Calculated properties

At the rev-vdW-DF2 level, cubic ScB12 shows a minimum B-B distance of 1.685 Å and a minimum B-Sc distance of 2.747 Å.